We ran DFT (r2SCAN) on Sc3CoSi2 (Pnma, orthorhombic) and found that its scandium 3d occupation number per atom is 1.9, its centroid of the occupied Sc 3d PDOS (EF = 0) is -1.90 eV, its cobalt 3d occupation number per atom is 7.9, its centroid of the occupied Co 3d PDOS (EF = 0) is -1.94 eV, its silicon 3p occupation number per atom is 3.4 and its centroid of the occupied Si 3p PDOS (EF = 0) is -2.63 eV. We ran r²SCAN+U on SrNiPuO6 (C2/c) and found that its oxygen 2p occupation number per atom is 4.7 and its normalized first moment of the occupied O 2p projected density of states about the VBM is -2.46 eV. When C16H24CaN6O10S4 (P-1) is calculated with r²SCAN+rVV10, the hydrogen 1s occupation number per atom is 0.5, the normalized first moment of the occupied H 1s projected density of states about the VBM is -6.86 eV, the sulfur 3p occupation number per atom is 3.0 and the normalized first moment of the occupied S 3p projected density of states about the VBM is -2.68 eV. We ran DFT (r2SCAN) on Ca2CuGa7 (P4mm) and found that its copper 3d occupation number per atom is 9.7, its centroid of the occupied Cu 3d PDOS (EF = 0) is -3.48 eV, its gallium 4s occupation number per atom is 1.1, its centroid of the occupied Ga 4s PDOS (EF = 0) is -6.58 eV, its gallium 4p occupation number per atom is 2.4 and its centroid of the occupied Ga 4p PDOS (EF = 0) is -3.51 eV. When TaS3 (P2_1/m, monoclinic) is calculated with r²SCAN+rVV10, the tantalum 5d occupation number per atom is 3.7, the sulfur 3p occupation number per atom is 4.4 and the normalized first moment of the occupied S 3p projected density of states about the VBM is -3.46 eV. When Y2ScCu (P4mm, tetragonal) is calculated with DFT (r2SCAN), the yttrium 4d occupation number per atom is 2.1, the centroid of the occupied Y 4d PDOS (EF = 0) is -1.19 eV, the scandium 3d occupation number per atom is 1.8, the centroid of the occupied Sc 3d PDOS (EF = 0) is -1.33 eV, the copper 3d occupation number per atom is 9.7 and the centroid of the occupied Cu 3d PDOS (EF = 0) is -3.25 eV. We ran DFT (r2SCAN) on CaLaRhGa (Amm2, orthorhombic) and found that its gallium 4s occupation number per atom is 1.4, its centroid of the occupied Ga 4s PDOS (EF = 0) is -6.28 eV, its gallium 4p occupation number per atom is 2.5 and its centroid of the occupied Ga 4p PDOS (EF = 0) is -1.89 eV. We ran DFT (r2SCAN) on Bi6UO12 (R-3, rhombohedral) and found that its uranium 5f occupation number per atom is 2.4, its normalized first moment of the occupied U 5f projected density of states about the VBM is -2.05 eV, its oxygen 2p occupation number per atom is 4.9 and its normalized first moment of the occupied O 2p projected density of states about the VBM is -2.32 eV. We ran DFT (r2SCAN) on Cu3SiSe4 (I-42m, tetragonal) and found that its copper 3d occupation number per atom is 9.7, its centroid of the occupied Cu 3d PDOS (EF = 0) is -2.13 eV, its silicon 3p occupation number per atom is 2.3, its selenium 4p occupation number per atom is 4.7 and its centroid of the occupied Se 4p PDOS (EF = 0) is -3.68 eV. When Co2PtSn4 (R-3m) is calculated with DFT (r2SCAN), the tin 5p occupation number per atom is 2.6 and the centroid of the occupied Sn 5p PDOS (EF = 0) is -3.59 eV. We ran DFT (r2SCAN) on TiPd5Sb (P4/mmm, tetragonal) and found that its titanium 3d occupation number per atom is 2.6, its centroid of the occupied Ti 3d PDOS (EF = 0) is -3.03 eV, its palladium 4d occupation number per atom is 9.3, its centroid of the occupied Pd 4d PDOS (EF = 0) is -3.66 eV, its antimony 5s occupation number per atom is 1.6 and its centroid of the occupied Sb 5s PDOS (EF = 0) is -10.27 eV. We ran DFT (r2SCAN) on Ba2Ag7In12 (P-6, hexagonal) and found that its indium 5p occupation number per atom is 2.2 and its centroid of the occupied In 5p PDOS (EF = 0) is -3.03 eV. When MgGaVO4 (P4_122, tetragonal) is calculated with r²SCAN+U, the oxygen 2p occupation number per atom is 5.1 and the normalized first moment of the occupied O 2p projected density of states about the VBM is -4.16 eV. We ran DFT (r2SCAN) on MnPtRhO6 (P-31c, trigonal) and found that its manganese 3d occupation number per atom is 4.9, its centroid of the occupied Mn 3d PDOS (EF = 0) is -3.92 eV, its platinum 5d occupation number per atom is 7.5, its centroid of the occupied Pt 5d PDOS (EF = 0) is -4.66 eV, its rhodium 4d occupation number per atom is 7.0 and its centroid of the occupied Rh 4d PDOS (EF = 0) is -3.39 eV. When Y2Ni4Ge3P (P4mm, tetragonal) is calculated with DFT (r2SCAN), the yttrium 4d occupation number per atom is 2.2, the centroid of the occupied Y 4d PDOS (EF = 0) is -2.94 eV, the nickel 3d occupation number per atom is 8.9, the centroid of the occupied Ni 3d PDOS (EF = 0) is -2.16 eV, the germanium 4s occupation number per atom is 1.4 and the centroid of the occupied Ge 4s PDOS (EF = 0) is -9.45 eV. When La3BiTe2 (P-3m1, trigonal) is calculated with r²SCAN+rVV10, the lanthanum 5d occupation number per atom is 2.1, the lanthanum 4f occupation number per atom is 0.2, the centroid of the occupied La 4f PDOS (EF = 0) is -1.90 eV, the bismuth 6s occupation number per atom is 1.6, the centroid of the occupied Bi 6s PDOS (EF = 0) is -10.88 eV and the bismuth 6p occupation number per atom is 3.7. We ran DFT (r2SCAN) on LaAu8Ga4 (I4/mmm, tetragonal) and found that its gallium 4s occupation number per atom is 1.2, its centroid of the occupied Ga 4s PDOS (EF = 0) is -7.23 eV, its gallium 4p occupation number per atom is 2.5 and its centroid of the occupied Ga 4p PDOS (EF = 0) is -4.35 eV. When W2MoTe4Se2 (P3m1, trigonal) is calculated with r²SCAN+rVV10, the tungsten 5d occupation number per atom is 5.2, the normalized first moment of the occupied W 5d projected density of states about the VBM is -2.48 eV, the molybdenum 4d occupation number per atom is 5.2, the normalized first moment of the occupied Mo 4d projected density of states about the VBM is -3.30 eV, the tellurium 5s occupation number per atom is 1.8 and the normalized first moment of the occupied Te 5s projected density of states about the VBM is -11.43 eV. When CaNi4In6 (I-42m, tetragonal) is calculated with DFT (r2SCAN), the nickel 3d occupation number per atom is 8.9, the centroid of the occupied Ni 3d PDOS (EF = 0) is -1.66 eV, the indium 5s occupation number per atom is 1.3, the centroid of the occupied In 5s PDOS (EF = 0) is -5.36 eV, the indium 5p occupation number per atom is 2.2 and the centroid of the occupied In 5p PDOS (EF = 0) is -2.91 eV. When NaPbMnBr5 (C2/c) is calculated with r²SCAN+U+rVV10, the lead 6s occupation number per atom is 2.0, the normalized first moment of the occupied Pb 6s projected density of states about the VBM is -6.45 eV, the lead 6p occupation number per atom is 1.4, the manganese 3d occupation number per atom is 5.2, the normalized first moment of the occupied Mn 3d projected density of states about the VBM is -3.28 eV and the bromine 4p occupation number per atom is 5.5. When ZrAgZn17 (R3m) is calculated with DFT (r2SCAN), the zirconium 4d occupation number per atom is 3.9, the centroid of the occupied Zr 4d PDOS (EF = 0) is -1.85 eV, the silver 4d occupation number per atom is 9.9, the centroid of the occupied Ag 4d PDOS (EF = 0) is -5.13 eV, the zinc 3d occupation number per atom is 10 and the centroid of the occupied Zn 3d PDOS (EF = 0) is -7.96 eV. We ran DFT (r2SCAN) on Sc8CoGa3 (P6_3mc, hexagonal) and found that its gallium 4p occupation number per atom is 2.9 and its centroid of the occupied Ga 4p PDOS (EF = 0) is -1.90 eV. We ran DFT (r2SCAN) on BaAg2Ge2 (I4/mmm) and found that its barium 5p occupation number per atom is 6.0, its centroid of the occupied Ba 5p PDOS (EF = 0) is -13.31 eV, its silver 4d occupation number per atom is 9.8, its centroid of the occupied Ag 4d PDOS (EF = 0) is -4.86 eV, its germanium 4s occupation number per atom is 1.6 and its centroid of the occupied Ge 4s PDOS (EF = 0) is -8.34 eV. We ran DFT (r2SCAN) on Zr2Pt3CuSi4 (P-4m2, tetragonal) and found that its silicon 3p occupation number per atom is 3.0 and its centroid of the occupied Si 3p PDOS (EF = 0) is -4.61 eV.